Computed values

triclinic Ag2HgGeTe3S (P1), carriers: holes; HSE06 with spin-orbit coupling where it matters, averaged at 300 K, over all directions; avg. mh* at the HSE06 level 0.46 m₀
tetragonal ordered Mg0.6Zn0.4Te (I-4m2); HSE06 with spin-orbit coupling where it matters, averaged at 300 K, over all directions; avg. mh* at the HSE06 level 0.88 m₀
orthorhombic SrGa2Te4 (Cccm); HSE06 with spin-orbit coupling where it matters, averaged at 300 K, over all directions; avg. mh* at the HSE06 level 0.46 m₀
BaTe3 (P-421m); HSE06 with spin-orbit coupling where it matters, averaged at 300 K, over all directions; avg. mh* at the HSE06 level 1.33 m₀
CdAlAsSe (R3m); HSE06 with spin-orbit coupling where it matters, averaged at 300 K; avg. mh* at the HSE06 level 0.47 m₀
rhombohedral ZnGaPS (R3m); HSE06 with spin-orbit coupling where it matters, averaged at 300 K, over all directions; avg. mh* at the HSE06 level 0.52 m₀
orthorhombic HgCd2TeSe2 (Cmc21); HSE06 with spin-orbit coupling where it matters, averaged at 300 K, over all directions; avg. mh* at the HSE06 level 0.71 m₀
rhombohedral Pb4SnTe5 (R-3m); HSE06 with spin-orbit coupling where it matters, averaged at 300 K, over all directions; avg. mh* at the HSE06 level 0.05 m₀
monoclinic AgMg2InS4 (Cm); HSE06 with spin-orbit coupling where it matters, averaged at 300 K, over all directions; avg. mh* at the HSE06 level 1.03 m₀
Tl4PbTe3 (I4/mcm); HSE06 with spin-orbit coupling where it matters, averaged at 300 K, over all directions; avg. mh* at the HSE06 level 0.21 m₀
arsenopyrite-type RuSbS; HSE06 with spin-orbit coupling where it matters, averaged at 300 K, over all directions; avg. mh* at the HSE06 level 0.67 m₀
PtSnSe (P213); HSE06 with spin-orbit coupling where it matters, averaged at 300 K, over all directions; avg. mh* at the HSE06 level 0.30 m₀
tetragonal LaCuOTe (lanthanum copper oxytelluride) (P4/nmm); HSE06 with spin-orbit coupling where it matters, averaged at 300 K, over all directions; avg. mh* at the HSE06 level 0.48 m₀
SrLaCuSe3 (Pnma); HSE06 with spin-orbit coupling where it matters, averaged at 300 K, over all directions; avg. mh* at the HSE06 level 0.97 m₀
Cu2Al2TeSe3 (C2); HSE06 with spin-orbit coupling where it matters, averaged at 300 K, over all directions; avg. mh* at the HSE06 level 0.73 m₀
monoclinic Ag2SiS3 (P21/c); HSE06 with spin-orbit coupling where it matters, averaged at 300 K, over all directions; avg. mh* at the HSE06 level 1.97 m₀
B20 RuGe; HSE06 with spin-orbit coupling where it matters, averaged at 300 K, over all directions; avg. mh* at the HSE06 level 1.53 m₀
zinc-blende beryllium telluride; HSE06 with spin-orbit coupling where it matters, averaged at 300 K, over all directions; avg. mh* at the HSE06 level 0.38 m₀
tetragonal Ag2CdSnTe4 (I-42m); HSE06 with spin-orbit coupling where it matters, averaged at 300 K, over all directions; avg. mh* at the HSE06 level 0.45 m₀
monoclinic GaAl2P3 (Cc); HSE06 with spin-orbit coupling where it matters, averaged at 300 K, over all directions; avg. mh* at the HSE06 level 0.62 m₀
monoclinic In3AsTe3 (Cm), carriers: both; HSE06 with spin-orbit coupling where it matters, averaged at 300 K, over all directions; avg. mh* at the HSE06 level 0.37 m₀
diamond-cubic germanium; HSE06 with spin-orbit coupling where it matters, averaged at 300 K, over all directions; avg. mh* at the HSE06 level 0.26 m₀ [experimental value: hole mass 0.3 m_e (298 K)]
Cd3ZnTe4 (I-42m); HSE06 with spin-orbit coupling where it matters, averaged at 300 K; avg. mh* at the HSE06 level 0.53 m₀
calcite lutetium borate, carriers: holes; HSE06 with spin-orbit coupling where it matters, averaged at 300 K, over all directions; avg. mh* at the HSE06 level 1.66 m₀
tetragonal ordered CdTe0.2S0.8 (I-4m2); HSE06 with spin-orbit coupling where it matters, averaged at 300 K, over all directions; avg. mh* at the HSE06 level 0.59 m₀
monoclinic Mg2Sn2AsP3 (C2); HSE06 with spin-orbit coupling where it matters, averaged at 300 K, over all directions; avg. mh* at the HSE06 level 0.57 m₀
rhombohedral HoInS2 (R-3m); HSE06 with spin-orbit coupling where it matters, averaged at 300 K, over all directions (remark: without spin-orbit coupling); avg. mh* at the HSE06 level 0.30 m₀
cubic ordered Ga0.875Al0.125As (F-43m); HSE06 with spin-orbit coupling where it matters, averaged at 300 K, over all directions; avg. mh* at the HSE06 level 0.41 m₀
rhombohedral ZnIn2SnO6 (R3); HSE06 with spin-orbit coupling where it matters, averaged at 300 K, over all directions; avg. mh* at the HSE06 level 4.29 m₀
CuAu-I Ga0.5Al0.5As; HSE06 with spin-orbit coupling where it matters, averaged at 300 K, over all directions; avg. mh* at the HSE06 level 0.47 m₀
Cu3TaTe4 (P-43m); HSE06 with spin-orbit coupling where it matters, averaged at 300 K, over all directions; avg. mh* at the HSE06 level 0.46 m₀
trigonal InGeSe3 (P-31m), carriers: holes; HSE06 with spin-orbit coupling where it matters, averaged at 300 K, over all directions; avg. mh* at the HSE06 level 0.65 m₀